Within DFT (PBE), a Ga-on-Ge substitution (GaGe) in Sn3SiGe2C6 in Cm (1 in 6) is found to have a substitutional energy of 0.55 eV.

Within MACE-MPA-0+D3(BJ) (machine-learned potential), Br substituting for S in Ga4Se3S in P3m1 (1 in 4) is found to have a substitutional energy of 0.23 eV.

Al substituting for Mn in MnSiO4 in Cmmm (1 in 6) was studied in DFT (PBE), where its substitutional energy equals -2.25 eV.

Within DFT (r2SCAN), a Pb-on-Sb substitution (PbSb) (5-fold site) in thorium diantimonide in Cmme (under +1.5% of biaxial strain in the (110) plane, 1 in 16) (remark: doubtful) is found to have a substitutional energy of 1.44 eV.

Within r2SCAN+D3(BJ), an As-on-S substitution (AsS) (site 1 of 4) in Zr3PtS4Te4 in Pm (1 in 8) is found to have a substitutional energy of 1.85 eV.

Within r2SCAN+D4, a Cs-on-K substitution (CsK) in perovskite potassium magnesium fluoride in Pm-3m (1 in 7) (remark: doubtful: it includes the strain energy of another functional's geometry) is found to have a substitutional energy of 0.78 eV.

Mg substituting for Ag in AgLi5AlSn in R3m (1 in 4) was studied in PET-OMAD-S (machine-learned potential), where its substitutional energy equals 0.22 eV.

Ti substituting for W in WMoN2 in P63/mmc (1 in 8) was studied in DFT (PBEsol), where its substitutional energy equals -3.62 eV.

Within DFT (r2SCAN), a Ti-on-Sc substitution (TiSc) (site 1 of 2) in Sc3AlN4 in R-3m (1 in 12) is found to have a substitutional energy of 0.46 eV.

A Ga-on-Si substitution (GaSi) (6-fold site) in SnSi3O8 in Immm (1 in 12) was studied in DFT (r2SCAN), where its substitutional energy equals 4.00 eV.

An In-on-Zn substitution (InZn) in HgZnSeTe in R3m (1 in 7) was studied in PW91 (remark: doubtful: it includes the strain energy of another functional's geometry), where its substitutional energy equals 0.18 eV.

Within PET-MAD-S 1.6 (machine-learned potential), V substituting for Mo (site 1 of 2) in CaPbMo2O8 in I-4 (1 in 4) is found to have a substitutional energy of 0.54 eV.

A S-on-Sb substitution (SSb) in InAlNSb in R3m (1 in 7) was studied in PET-MAD-S 1.6 (machine-learned potential), where its substitutional energy equals -2.19 eV.

Within r2SCAN+D3(BJ)-ATM, a P-on-Si substitution (PSi) (next to 4 Mo, 5 Si and 1 W) in WMo2Si6 in C222 (1 in 24) is found to have a substitutional energy of 1.23 eV.

Within rev-vdW-DF2, an In-on-Ta substitution (InTa) in TaSnSe4 in P-3m1 (1 in 4) is found to have a substitutional energy of 0.78 eV.

Al substituting for Zr in Zr2GeSiO8 in P-4m2 (1 in 4) was studied in DFT (PBE) (remark: doubtful: it includes the strain energy of another functional's geometry), where its substitutional energy equals 4.13 eV.

A Mg-on-Hg substitution (MgHg) in CaHgBi in F-43m (1 in 8) was studied in vdW-DF (remark: doubtful: it includes the strain energy of another functional's geometry), where its substitutional energy equals -0.10 eV.

Within SevenNet-l3i5 (machine-learned potential), a Te-on-P substitution (TeP) in hexagonal sodium phosphide in P6_3/mmc (1 in 6) is found to have a substitutional energy of -1.42 eV.

Within rVV10, Al substituting for Zr (next to 3 S and 3 Se) in ZrSSe in P1 (1 in 12) is found to have a substitutional energy of 2.86 eV.

Within DFT (PBEsol), an As-on-Se substitution (AsSe) (next to 1 Pt and 2 Sn) in SnPtSe4 in P2/m (1 in 16) (remark: doubtful: it includes the strain energy of another functional's geometry) is found to have a substitutional energy of 0.86 eV.

A Sn-on-Al substitution (SnAl) (site 2 of 2) in InGa2Al5N8 in P-42m (1 in 10) was studied in DFT (PBE), where its substitutional energy equals 4.89 eV.

A Sb-on-Si substitution (Sb_Si) (site 2 of 2) in G-phase V6Ni16Si7 (1 in 7) was studied in DFT (PBE), where its substitutional energy equals 2.76 eV.

Within DFT (r2SCAN), a N-on-O substitution (NO) (site 4 of 4) in Ba2SrHf3O9 in Cmmm (1 in 18) (remark: doubtful: it includes the strain energy of another functional's geometry) is found to have a substitutional energy of 5.47 eV.

Within r2SCAN+D3(BJ), Cl substituting for O (site 5 of 5) in Ba2TiSnO6 in Pmm2 (1 in 24) (remark: doubtful: it includes the strain energy of another functional's geometry) is found to have a substitutional energy of 3.63 eV.